DFT results

hexagonal RbVBr₃ in P6₃cm, evaluated at temperature T = 300 K; r2SCAN+U+rVV10; single-grain lattice thermal conductivity κ_l (a axis, 100 nm grain) 0.26 W/(m·K); b-axis κ_ph within one 100 nm crystallite 0.26 W/(m·K); intragranular κ_lat along the c axis (grain size 100 nm) 1.3 W/(m·K)
tetragonal ScGeTaO₆ in P4₂nm, evaluated at temperature T = 300 K; r²SCAN; single-grain lattice thermal conductivity κ_l (a axis, 100 nm grain) 7.1 W/(m·K); b-axis κ_ph within one 100 nm crystallite 7.1 W/(m·K); intragranular κ_lat along the c axis (grain size 100 nm) 5.1 W/(m·K)
Ti2V4O9 in P-3c1, at 600 K; r2SCAN+U; single-grain lattice thermal conductivity κ_l (a axis, 100 nm grain) 5.3 W/(m·K); b-axis κ_ph within one 100 nm crystallite 5.3 W/(m·K); intragranular κ_lat along the c axis (grain size 100 nm) 4.8 W/(m·K)
AuS in C2/m, at 600 K; r2SCAN+rVV10; single-grain lattice thermal conductivity κ_l (a axis, 100 nm grain) 0.93 W/(m·K); b-axis κ_ph within one 100 nm crystallite 9.0 W/(m·K); intragranular κ_lat along the c axis (grain size 100 nm) 3.7 W/(m·K)
trigonal InGaIrO₆ in P-31c, evaluated at temperature T = 300 K; r²SCAN; single-grain lattice thermal conductivity κ_l (a axis, 100 nm grain) 6.1 W/(m·K); b-axis κ_ph within one 100 nm crystallite 6.1 W/(m·K); intragranular κ_lat along the c axis (grain size 100 nm) 5.2 W/(m·K)
monoclinic Ca₃IrO₆ in P2₁/c, evaluated at temperature T = 600 K; r²SCAN; single-grain lattice thermal conductivity κ_l (a axis, 100 nm grain) 1.5 W/(m·K); b-axis κ_ph within one 100 nm crystallite 1.7 W/(m·K); intragranular κ_lat along the c axis (grain size 100 nm) 1.6 W/(m·K)
monoclinic PdSiSeS₂ in C2/m, evaluated at temperature T = 300 K; r2SCAN+rVV10; single-grain lattice thermal conductivity κ_l (a axis, 100 nm grain) 0.96 W/(m·K); b-axis κ_ph within one 100 nm crystallite 22 W/(m·K); intragranular κ_lat along the c axis (grain size 100 nm) 0.91 W/(m·K)
ScNbIr2Bi2 in Pmn21, at 600 K; r²SCAN; single-grain lattice thermal conductivity κ_l (a axis, 100 nm grain) 2.9 W/(m·K); b-axis κ_ph within one 100 nm crystallite 2.5 W/(m·K); intragranular κ_lat along the c axis (grain size 100 nm) 2.9 W/(m·K)
tetragonal KNaSmTaO₅ in P4/nmm, evaluated at temperature T = 300 K; r²SCAN; single-grain lattice thermal conductivity κ_l (a axis, 100 nm grain) 2.4 W/(m·K); b-axis κ_ph within one 100 nm crystallite 2.4 W/(m·K); intragranular κ_lat along the c axis (grain size 100 nm) 1.4 W/(m·K)
orthorhombic K₂Pd₃Se₄ in Fddd, evaluated at temperature T = 300 K; r2SCAN+rVV10; single-grain lattice thermal conductivity κ_l (a axis, 100 nm grain) 1.3 W/(m·K); b-axis κ_ph within one 100 nm crystallite 1.3 W/(m·K); intragranular κ_lat along the c axis (grain size 100 nm) 0.33 W/(m·K)
rhombohedral RbTmO₂ in R-3m, evaluated at temperature T = 300 K; r²SCAN; single-grain lattice thermal conductivity κ_l (a axis, 100 nm grain) 8.5 W/(m·K); b-axis κ_ph within one 100 nm crystallite 8.5 W/(m·K); intragranular κ_lat along the c axis (grain size 100 nm) 3.6 W/(m·K)
monoclinic technetium dioxide, evaluated at temperature T = 300 K; r²SCAN; single-grain lattice thermal conductivity κ_l (a axis, 100 nm grain) 15 W/(m·K); b-axis κ_ph within one 100 nm crystallite 18 W/(m·K); intragranular κ_lat along the c axis (grain size 100 nm) 16 W/(m·K)
monoclinic LaSiP₃ in P2₁/c, evaluated at temperature T = 300 K; r²SCAN; single-grain lattice thermal conductivity κ_l (a axis, 100 nm grain) 3.1 W/(m·K); b-axis κ_ph within one 100 nm crystallite 1.8 W/(m·K); intragranular κ_lat along the c axis (grain size 100 nm) 2.7 W/(m·K)
rhombohedral AgCuF₆ in R-3, evaluated at temperature T = 600 K; r²SCAN; single-grain lattice thermal conductivity κ_l (a axis, 100 nm grain) 3.2 W/(m·K); b-axis κ_ph within one 100 nm crystallite 3.2 W/(m·K); intragranular κ_lat along the c axis (grain size 100 nm) 4.6 W/(m·K)
orthorhombic RbTaWO₆ in Ima2, evaluated at temperature T = 300 K; r²SCAN; single-grain lattice thermal conductivity κ_l (a axis, 100 nm grain) 2.1 W/(m·K); b-axis κ_ph within one 100 nm crystallite 2.0 W/(m·K); intragranular κ_lat along the c axis (grain size 100 nm) 1.7 W/(m·K)
zinc metasilicate ilmenite, evaluated at temperature T = 300 K; r²SCAN; single-grain lattice thermal conductivity κ_l (a axis, 100 nm grain) 9.5 W/(m·K); b-axis κ_ph within one 100 nm crystallite 9.5 W/(m·K); intragranular κ_lat along the c axis (grain size 100 nm) 5.4 W/(m·K)